Calculated properties

tetragonal Ir2YP2(100) slab [P4/nmm, No. 129], film thickness 8.2 Å
functional: DFT (LDA)
remark: doubtful: it includes the strain energy of another functional's geometry
γ_surf: 1.59 J m⁻²